Within r²SCAN+rVV10, SnSiTe (space group P4/nmm) (+2.4% biaxial strain in the (001) plane) is found to have an a-axis length of 3.823 Å, a cell length c of 10.54 Å, a ρ of 5.915 g/cm³, an average nearest-neighbor distance ⟨dNN⟩ of 2.931 Å, a shortest Te–neighbor distance in the first coordination shell of 3.045 Å and a longest Te bond length in the first coordination shell of 3.045 Å.